First-principles data

At the rev-vdW-DF2 level, HCl(ads) on Ru(0001) (remark: this method missed its lab check on binding energies; some starts fell apart, so it may be short-lived) shows a harmonic Gibbs free energy of adsorption at 10 Pa and 200 °C of 0.60 eV, a harmonic Gibbs free energy of adsorption at 10 Pa and 300 °C of 0.80 eV and a harmonic Gibbs free energy of adsorption at 10 Pa and 400 °C of 0.99 eV.